Calculated properties

| Formula | System | Method | Remark | Result |
|---|---|---|---|---|
| zircon-type HfSiO$_4$ | $\mathrm{Vac_{O}}$–$\mathrm{Ti_{Hf}}$ complex, global-minimum configuration found for each charge state | r²SCAN | the supercell may bias an open shell's anisotropy; not checked against measurements | sensitivity of the defect formation energy to biaxial tensile strain in the (001) plane, charge state +1, electron chemical potential at the VBM 16 meV/%; strain derivative of the defect formation energy for uniaxial stress along [100] (tensile strain positive), charge state +1, E$_F$ at the VBM, minimum over defect orientations -75 meV/%; formation energy change per unit tensile strain under [100] uniaxial stress, highest value over orientations, q = +1, E$_F$ at the valence band maximum 91 meV/% |
| amorphous gallium zinc oxide with an atomic Ga:Zn ratio of 1:5 | O atom (neighbours Ga at 1.83 Å (which has 4 O), Zn at 1.93 Å (4 O), Zn at 2.03 Å (4 O), Zn at 2.06 Å (3 O); 2.45 Å from the defect) at an O vacancy holding one H (charge +1; as H on metal; the missing O was bonded to 1 Ga and 2 Zn; nearest metals Zn at 1.7 Å, Zn at 1.9 Å, Ga at 2.4 Å, Zn at 2.8 Å and Zn at 2.8 Å) | LAK ΔSCF on r2SCAN geometries | not checked against measurements; a learned potential made the glass; without the cell's charged background, about 0.2 eV higher per unit of positive charge | O 1s binding energy relative to the average for oxygen in the defect-free film 0.94 eV |
| aminated monoclinic HfO2(001), with 3.8 bridging NH2 and 3.8 bridging OH per nm² | N atom (bonded to 2 H and N, and to Hf of the surface; donating an H bond to O) of intact adsorbed N2H4, coverage 0.95 per nm² | PBEsol ΔSCF on r2SCAN+rVV10 geometries | not checked against measurements; the surface is metastable, as it has a lower form | N 1s core-level shift with respect to N bound to 2 H and another N in gaseous N$_2$H$_4$ -0.67 eV |
| thallium interstitial in amorphous Al$_2$O$_3$ | total charge +3, E$_F$ halfway between the band edges, sample mean over cells with the metal at each cell's lowest-energy site | PBEsol on r2SCAN geometries | not checked against measurements; a learned potential made the glass | solution energy with bulk thallium as the reference state 4.42 eV; solution energy relative to a free Tl atom 2.04 eV |